Computed values

Q: What does r2SCAN+rVV10 give for Sc6RhTe2 [P-62m]?
A: The formation energy is -0.9 eV/atom.